First-principles data

GaNbO4 in Pnc2, (010) surface, 9.3 Å film | DFT (r2SCAN) | IP: 9.1 eV
ScIrO4 in P21/c, (001) surface, 7.0 Å film | DFT (r2SCAN) | average nearest-neighbor distance: 1.927 Å | film thickness t from the outermost nuclear positions: 6.042 Å | minimum nearest-neighbour distance: 1.830 Å
Zn2PSb2As in Cc, monoclinic | DFT (r2SCAN) | crystallographic density Dx: 5.247 g/cc | average nearest-neighbor distance: 2.435 Å | cell parameter a: 12.39 Å | unit-cell parameter b: 7.153 Å | lattice parameter c: 6.857 Å | lattice angle β of the conventional cell: 90.55 °
Mg2GaBiO6 in R3, rhombohedral | DFT (r2SCAN) | cell parameter a: 5.213 Å | lattice parameter c: 13.95 Å
orthorhombic antiperovskite Ba3SiO, (001) face, 14.8 Å slab | optB88-vdW (remark: doubtful: it includes the strain energy of another functional's geometry) | γ_surf: 0.8 J/m2
Pd5Ag in P4/mmm, tetragonal, O_i^× center, simulation box of 54 atoms | r2SCAN+D3(BJ) | density of states within about 0.4 eV of the Fermi energy: 1.314 states/eV per atom
TaW3S2Se6 in P-6m2, hexagonal | DFT (r2SCAN) | density of states within about 0.4 eV of the Fermi energy: 0.169 states/eV per atom
Ta3WCr8 in P3m1, Mn substituting for Cr (site 2 of 4), 1 in 24 | HISS | density of states within about 0.4 eV of the Fermi energy: 0.530 states/eV per atom
TlCrC2O6 in R-3, neutral Cr interstitial, 30-atom cell | AM05 | net spin magnetic moment per cell: 15 μ_B | highest spin magnetic moment among all atomic sites: 4.043 μ_B
CoIn2Te4 in C2, monoclinic | hybrid DFT (HSE06) (remark: doubtful) | computed E_gap: 1.0 eV
V7Ni6 in R-3m, Hf substituting for V (6-fold site), 1 in 28 | HSE12s | density of states within about 0.4 eV of the Fermi energy: 0.765 states/eV per atom
Pd10Au2In3Bi in Pmmm, orthorhombic | PET-OMAD-S (machine-learned potential) | polycrystalline shear wave velocity: 2.065 km s⁻¹ | Debye temperature derived from elastic moduli: 272.9 K
CuIn2AsS2 in I-4m2, tetragonal, Cl_S center, site fraction 1/10 | DFT (r2SCAN) | substitution energy: 0.5 eV
thallium gallium selenide in I4/mcm, tetragonal, (100) face, 15.9 Å slab | DFT (r2SCAN) | conduction band minimum below the vacuum level: 5.0 eV
Ge3Si2C in P3m1, trigonal, (11-20) face, 5.6 Å slab | hybrid DFT (HSE06) | density of states within about 0.2 eV of the Fermi energy: 0.193 states/eV per atom
VSnO4 in Cmmm | DFT (r2SCAN) | bulk elastic modulus: 234 GPa
SrLaNiO4 in Cmcm, orthorhombic | PBEsol+DMFT | maximum PM-phase persistent d-shell moment: 0.544 μ_B | instantaneous d-shell moment (maximum over sites): 1.348 μ_B | quasi-particle mass in units of the bare band mass: 2.434
Mo4Cr5 in I4/mmm | hybrid DFT (HSE06) | computed E_gap: 0.0 eV
Mn2Co3PtNi2 in Cmmm, orthorhombic | vdW-DF-cx | magnetic moment per atom: 1.4 μ_B/atom
Au6CuIn2 in P42/mnm, (100) surface, 8.8 Å film | hybrid DFT (HSE06) (remark: doubtful: it includes the strain energy of another functional's geometry) | γ_surf: 0.9 J/m2
CuGe2As3 in Imm2 | DFT-PBEsol | density of states within about 0.2 eV of the Fermi energy: 0.117 states/eV per atom
TaCo3 in I4/mmm, tetragonal, (100) face, 5.4 Å slab | SevenNet-0 (machine-learned potential) | γ_surf: 2.4 J/m2
NpAsS in P4/nmm, tetragonal | SOGGA (remark: doubtful: it includes the strain energy of another functional's geometry) | ΔEf: -1.0 eV/atom
Pt2CuIn4 in R-3m, rhombohedral, (10-11) face, 7.4 Å slab | DFT (r2SCAN) | work function φ: 4.1 eV